Calculated properties

## purple plague (AuAl₂), substitutional antimony impurity at the aluminum site (Sb(Al)), 1 in every 16 substituted
DFT (r2SCAN) results
density of states within about 0.4 eV of the Fermi energy: 0.246 states/eV per atom

## Ca₂Pt₇GaP₃ (I-4m2, No. 119), neutral vacant platinum site (Va(Pt)) (site 1 of 4), calculated in a cell of 26 atoms
r2SCAN+D3(BJ)-ATM+SOC results
density of states within about 0.4 eV of the Fermi energy: 0.329 states/eV per atom

## NbMo₃N₄ (P3m1, No. 156)
HISS results
density of states within about 0.4 eV of the Fermi energy: 0.256 states/eV per atom

## GdMnSi (P4/nmm, No. 129), substitutional germanium impurity at the silicon site (Ge(Si)), 1 in every 8 substituted
hybrid DFT (HSE06) results
density of states within about 0.4 eV of the Fermi energy: 0.458 states/eV per atom
spin polarization around the Fermi energy: -21.24 %
net spin magnetisation per cell: 91.18 Bohr magnetons
maximum atom-resolved spin moment: 7.331 Bohr magnetons

## Nb₂CN (P3m1, No. 156), substitutional tungsten impurity at the niobium site (W(Nb)) (site 3 of 4), 25% W-doped
DFT (PBEsol) results
density of states within about 0.4 eV of the Fermi energy: 0.393 states/eV per atom

## Mn3Fe4Pd3Ni4 (P4mm)
optB88-vdW results
density of states within about 0.4 eV of the Fermi energy: 0.993 states/eV per atom
spin polarization around the Fermi energy: -38.06 %
maximum atom-resolved spin moment: 3.575 Bohr magnetons

## YFeSi (P4/nmm, No. 129)
WC results
density of states within about 0.4 eV of the Fermi energy: 0.887 states/eV per atom

## HfZr₅NbN₇ (R3m, No. 160), neutral antisite hafnium on the zirconium sublattice (Hf(Zr)) (site 4 of 5), calculated in a cell of 42 atoms
r2SCAN+SOC results
density of states within about 0.4 eV of the Fermi energy: 0.328 states/eV per atom

## Nb₂GaC MAX phase, substitutional tungsten impurity at the niobium site (W(Nb)), 1 in every 16 substituted
DFT (r2SCAN) results
density of states within about 0.4 eV of the Fermi energy: 0.380 states/eV per atom

## TaW2Mo (Imm2)
hybrid DFT (HSE06) results
density of states within about 0.4 eV of the Fermi energy: 0.330 states/eV per atom

## HfNiGe₂ (P4/nmm, No. 129), neutral antisite hafnium on the nickel sublattice (Hf(Ni)), calculated in a cell of 32 atoms
DFT (PBEsol) results
density of states within about 0.4 eV of the Fermi energy: 0.514 states/eV per atom

## ordered NbAs₀.₃₇₅P₀.₆₂₅ (Pmm2, No. 25), substitutional antimony impurity at the phosphorus site (Sb(P)) (site 3 of 5), 10% Sb-doped
hybrid DFT (HSE06) results
density of states within about 0.4 eV of the Fermi energy: 0.162 states/eV per atom

## Nb₃S (C2, No. 5)
hybrid DFT (HSE06) results
density of states within about 0.4 eV of the Fermi energy: 0.425 states/eV per atom

## La₂Zn₃Al₆ (P31m, No. 157), substitutional hafnium impurity at the lanthanum site (Hf(La)), 1 in every 6 substituted
OFR2 results
density of states within about 0.4 eV of the Fermi energy: 0.269 states/eV per atom

## Ta₂AlC MAX phase (P6₃/mmc, No. 194)
optB86b-vdW results
density of states within about 0.4 eV of the Fermi energy: 0.313 states/eV per atom

## BaPd3Ga4 (P4/mmm), neutral Ba vacancy, 32-atom cell
r2SCAN+SOC results
density of states within about 0.4 eV of the Fermi energy: 0.443 states/eV per atom